BLYP predicts that a neutral Al antisite on the Zr site (Al_Zr) in hexagonal Sc2ZrAl6 (P6/mmm) (calculated in a cell of 54 atoms) has a density of states within about 0.4 eV of the Fermi level of 0.376 states/eV per atom. r2SCAN meta-GGA gives a Pt dopant on a Cu site (Pt_Cu) (site 2 of 4) in tetragonal Pd2AuCu9 (P4/mmm) (1 in every 36 substituted) a density of states within about 0.4 eV of the Fermi level of 0.308 states/eV per atom. r²SCAN+rVV10 gives C substituting for O in Y3ScO (R-3m) (1 in 7) a density of states within about 0.4 eV of the Fermi level of 1.199 states/eV per atom. HSE12s predicts that Ga substituting for B (site 1 of 3) in NbVMo2B4 (Amm2) (1 in 12) has a density of states within about 0.4 eV of the Fermi level of 0.341 states/eV per atom. AM05 gives Y2CuSe (P21/m) a density of states within about 0.4 eV of the Fermi level of 0.674 states/eV per atom. HSE06 hybrid DFT gives a Pt dopant on a Pd site (Pt_Pd) (site 2 of 3) in monoclinic NbPd5 (C2/m) (dopant: Pt, 5%) a density of states within about 0.4 eV of the Fermi level of 0.567 states/eV per atom. HSE06 hybrid DFT gives a neutral Al-site vacancy (V_Al) (site 2 of 3) in tetragonal RuCu4Al10 (I4/mmm) (calculated in a cell of 30 atoms) a density of states within about 0.4 eV of the Fermi level of 0.325 states/eV per atom. r²SCAN-L gives In substituting for Al in Cr3Al (Pm-3n) (25% In) a density of states within about 0.4 eV of the Fermi level of 0.762 states/eV per atom. AM05 predicts that tetragonal Mg5Ta4 (I4/mmm) has a density of states within about 0.4 eV of the Fermi level of 0.580 states/eV per atom. DFT (PBEsol) predicts that orthorhombic Ge2Si5C (Amm2) has a density of states within about 0.4 eV of the Fermi level of 0.122 states/eV per atom. vdW-DF2 gives a Mo dopant on a Ru site (Mo_Ru) (8-fold site) in tetragonal V4Ru3Co (P4/mmm) (1 in every 12 substituted) a density of states within about 0.4 eV of the Fermi level of 1.414 states/eV per atom, a spin polarisation near the Fermi level of 4.20 %, a net spin moment of the cell of 8.497 μB and a largest spin moment on one atom of 1.152 μB. r2SCAN meta-GGA gives the neutral He interstitial (He_i) in CsCl-type YbIn (calculated in a cell of 32 atoms) (remark: doubtful: the average over energy may be far from the value at the Fermi level itself, and can even change the other way) a density of states within about 0.4 eV of the Fermi level of 4.813 states/eV per atom.